DFT results

Q: What does GW (G₀W₀@r2SCAN) give for a freestanding sheet of Se4TiZr?
A: The calculated band gap Eg is 0.95 eV.

Q: What does DFT-PBEsol give for a neutral missing Li atom (VLi) (12-fold site) in BrLi10N3 (#187) (28-atom cell, μi = μi(pure element))?
A: The formation energy E_f is 2.79 eV.

Q: What does DFT-PBEsol give for CaAgBi (P63mc)?
A: The volume per atom is 25.6 Å³ per atom.

Q: What does DFT-r2SCAN give for C2Hf3N3Zr2 (#160)?
A: The unit cell dimension a is 3.253 angstrom and the lattice parameter c is 39.82 angstrom.

Task: estimate the DFT-HSE06 result for the (010) surface of La2Co2Ge2N (C2/m) (9.8 Å film).
Answer: work function φ 3.61 eV

Q: What does SCAN+rVV10 give for Sb2Te2Se3 (C2/m) (remark: doubtful: the cell and its end members may not have kept one structure)?
A: The ΔE_mix vs. C2/m Sb2Te5 and C2/m Sb2Se5 is 5.739 meV/atom.

Task: estimate the WC result for RuWO5 (Pmma).
Answer: N(E) within ~0.4 eV of EF 0.196 states/eV per atom

Task: estimate the DFT-r2SCAN result for Ag incorporated on the Pt sublattice (AgPt) in PtRh7 (#225) (on 1 of 4 sublattice sites).
Answer: energy of substitution 1.27 eV

Q: What does DFT-HSE06 give for BaSrZn2O4 (Amm2)?
A: The formation energy from the elements is -2.11 eV per atom.

Task: estimate the DFT-HSE06 result for a neutral missing Sc atom (VSc) (next to 1 As, 2 Bi and 3 Se) in AsBiSc4Se2 (#10) (32-atom cell, μi = μi(pure element)) (remark: doubtful: it includes the strain energy of another functional's geometry).
Answer: formation energy E_f 1.18 eV

Q: What does DFT-HSE06 give for the (110) Ge2YZn2 surface (#63) (slab thickness = 7.8 Å) (remark: doubtful: it includes the strain energy of another functional's geometry)?
A: The surface energy σ is 1.16 J m⁻².

Task: estimate the PET-OMAD-S (machine-learned potential) result for Ba4BrHN2 (#166) (remark: without LO-TO splitting).
Answer: highest optical phonon frequency at Γ 669 cm-1

Q: What does HISS give for the (11-20) CdSe2Te2Zn3 surface (#156) (slab thickness = 10.5 Å)?
A: The ionization potential is 6.06 eV.

Task: estimate the PET-MAD-S 1.6 (machine-learned potential) result for the (10-10) MoSb2Y6 surface (#189) (slab thickness = 7.0 Å).
Answer: surface energy σ 0.96 J m⁻²

Task: estimate the DFT (LDA) result for Sb substituting for Hf (next to 6 Se) in a sheet of Hf3Zr2S4Se6 (1 in 6) (remark: doubtful).
Answer: net spin magnetisation per cell 0.221 μB and largest local spin magnetic moment μ_spin 0.028 μB

Task: estimate the DFT-r2SCAN result for O incorporated on the N sublattice (ON) in As2Ga4NP (#25) (on 1 of 4 sublattice sites).
Answer: unit cell dimension a 3.846 angstrom, unit cell dimension b 7.582 angstrom, lattice parameter c 5.247 angstrom, average distance from the impurity site to the 4 nearest atoms 2.302 angstrom and change in average atomic volume 1.466 %

Q: What does MS0 give for Au substituting for Si in Ni3Si (Pm-3m) (1 in 8)?
A: The N(E) within ~0.4 eV of EF is 0.759 states/eV per atom.

Task: estimate the DFT-HSE06 result for the (100) BeNaP surface (#129) (slab thickness = 13.1 Å).
Answer: surface energy σ 0.59 J m⁻²

Task: estimate the r2SCAN+rVV10 result for Co2Ni5Pt2 (#12).
Answer: net magnetic moment μ 0.94 μB per atom

Q: What does DFT-HSE06 give for a neutral Au vacancy (10-fold site) in MgAu5As (P4/mmm) (28-atom cell)?
A: The N(E) within ~0.4 eV of EF is 0.325 states/eV per atom.

Q: What does rev-vdW-DF2 give for a neutral N-on-C antisite defect (NC) in C2HfN3Ti4 (#12) (periodic cell with 30 atoms)?
A: The N(E) within ~0.4 eV of EF is 0.352 states/eV per atom.

Q: What does DFT-r2SCAN give for Pd incorporated on the Cu sublattice (PdCu) in Cu4PtTa (#216) (on 1 of 16 sublattice sites)?
A: The unit cell dimension a is 6.774 angstrom, the average distance from the impurity site to the 6 nearest atoms is 2.454 angstrom and the change in average atomic volume is 1.490 %.

Q: What does DFT-HSE06 give for Te incorporated on the As sublattice (TeAs) (site 2 of 2) in As4Ga7P3 (#146) (on 1 of 8 sublattice sites) (remark: doubtful: it includes the strain energy of another functional's geometry)?
A: The energy of substitution is 1.61 eV.

Task: estimate the DFT-PBEsol result for a neutral Ga-on-In antisite defect (GaIn) (site 2 of 4) in AsGa2In2P3 (#160) (48-atom cell, μi = μi(pure element)).
Answer: formation energy E_f -0.53 eV